First-principles data

intermetallic Ti4Pd4Zn [I4/mmm, no. 139], (001) facet, 3.8 Å slab by vdW-DF-cx (remark: doubtful: it includes the strain energy of another functional's geometry) → E_surf 2.19 J/m²
calcium lanthanum telluride CaLa4Te5 [I4/m, no. 87], phosphorus-for-tellurium substitution (next to 1 Ca and 5 La), on 1 of 15 sublattice sites by DFT (PBEsol) → substitution energy -0.16 eV
intermetallic Au2Cu4MgZn [C222, no. 21] by DFT (PBEsol) → computed E_gap 0.00 eV
cobalt nickel germanide CoNiGe, (10-10) slab, thickness ≈ 11 Å, indices referred to the ordered cell by DFT (r2SCAN) → DOS within ~0.2 eV of EF 0.571 states/eV per atom, spin polarization near EF -38.28 %, maximum atom-resolved spin moment 1.688 μ_B
Ge3Si [P21/m, no. 11] by MACE-MPA-0 (machine-learned potential) → mean atomic volume 22.7 Å^3/atom
Hf2TaMoSi2 [Pmc21] by DFT (PBEsol) (remark: without LO-TO splitting) → highest optical phonon frequency at Γ 417 1/cm
intermetallic SrZn2In [R3m, no. 160], neutral zinc vacancy (6-fold site), supercell size: 32 atoms by DFT (r2SCAN) → mean outward displacement of first-shell atoms from the defect site -0.052 Å, largest displacement of a host atom 0.286 Å
intermetallic Mg3YCu8 [Cm, no. 8], neutral copper vacancy (site 2 of 4), supercell size: 36 atoms by DFT (r2SCAN) → DOS within ~0.4 eV of EF 0.450 states/eV per atom
titanium copper antimonide TiCuSb [I4/mmm, no. 139] by DFT (r2SCAN) → cell length a 3.918 Å, lattice constant c 13.48 Å, D_calc 7.485 g/cm³, mean nearest-neighbour (NN) spacing 2.723 Å, minimum nearest-neighbour distance 2.719 Å
HfZrS2Te2 [P2/m, no. 10], nanosheet, 2-layer-thick film by HISS+SOC → vacuum work function 5.15 eV
MgIrZn2 [I-4m2] by DFT (PBEsol) → DOS within ~0.2 eV of EF 0.353 states/eV per atom, mean magnitude of the group velocity on the Fermi surface 6.521 10⁵ m/s
barium magnesium oxide Ba3MgO [Pm-3m, no. 221] by HISS → DOS within ~0.4 eV of EF 0.734 states/eV per atom
iridium copper boride IrCuB [Fdd2, no. 43], neutral iridium-on-boron antisite defect, supercell size: 24 atoms by vdW-DF3-opt1 → DOS within ~0.4 eV of EF 0.424 states/eV per atom
CsRbAuP [Amm2], neutral Au-on-Cs antisite, 32-atom cell, from the pure elements by SCAN+rVV10 (remark: doubtful: it includes the strain energy of another functional's geometry) → energy of formation 0.63 eV
intermetallic CoPt8 [I4/mmm, no. 139] by DFT (PBEsol) → softest optical mode frequency at q = 0 (negative if unstable) 92.66 1/cm
AgBF5 [P4/n, no. 85] by DFT (PBEsol) → DOS within ~0.4 eV of EF 0.180 states/eV per atom